DFT results

| formula | symmetry | system | theory | remark | result |
|---|---|---|---|---|---|
| ScNiSn | F-43m | - | GGA-PBEsol | - | density of electronic states g(E) within roughly 0.2 eV on either side of the Fermi level 1.058 states/eV per atom; average Fermi velocity 2.853 10⁵ m/s; Voigt–Reuss–Hill shear modulus 44.81 GPa; E_VRH 117.7 GPa; elastic constant C11 187.4 GPa; elastic constant C12 63.70 GPa |
| TaSn | P213 | (001) surface, 13.5 Å film | rMS-RPBEl | - | density of electronic states g(E) within roughly 0.2 eV on either side of the Fermi level 0.488 states/eV per atom |
| Mn3Co4Ga | I4/mmm | (100) surface, 4.0 Å film | HSE | - | density of electronic states g(E) within roughly 0.2 eV on either side of the Fermi level 0.260 states/eV per atom; spin polarization P close to the Fermi level 22.31 %; maximum local spin moment 4.229 μB |
| BaAg2GaGe | P4/nmm | - | LDA | doubtful | density of electronic states g(E) within roughly 0.2 eV on either side of the Fermi level 0.471 states/eV per atom |
| Co2Ni3Cu | P-3m1 | (0001) surface, 6.1 Å film | r²SCAN | - | density of electronic states g(E) within roughly 0.2 eV on either side of the Fermi level 0.910 states/eV per atom; maximum local spin moment 2.017 μB |
| AlNiCoTa (110) surface | F-43m | 6.3-Å-thick slab | HISS | - | density of electronic states g(E) within roughly 0.2 eV on either side of the Fermi level 0.274 states/eV per atom |
| Co5Cu | P-6m2 | - | r²SCAN | - | density of electronic states g(E) within roughly 0.2 eV on either side of the Fermi level 0.796 states/eV per atom; spin polarization P close to the Fermi level -66.75 %; maximum local spin moment 1.909 μB |
| Ni3Cu | R-3m | (11-20) surface, 7.4 Å film | r²SCAN | - | density of electronic states g(E) within roughly 0.2 eV on either side of the Fermi level 0.894 states/eV per atom; spin polarization P close to the Fermi level -66.60 %; maximum local spin moment 0.866 μB |
| Zn4Pd2Pt3 (10-11) surface | P-3m1 | 10.1-Å-thick slab | LDA | - | density of electronic states g(E) within roughly 0.2 eV on either side of the Fermi level 0.360 states/eV per atom |
| RhScSi3 | Cmmm | - | HSE | - | density of electronic states g(E) within roughly 0.2 eV on either side of the Fermi level 0.292 states/eV per atom |
| Ta7Cr6 | - | (10-11) film, about 8 Å thick, with Co for the outermost Cr | r²SCAN | doubtful | density of electronic states g(E) within roughly 0.2 eV on either side of the Fermi level 0.996 states/eV per atom; spin polarization P close to the Fermi level -5.64 %; maximum local spin moment 1.471 μB |
| Co2HfB2 | I4/mmm | - | LDA | - | density of electronic states g(E) within roughly 0.2 eV on either side of the Fermi level 0.380 states/eV per atom |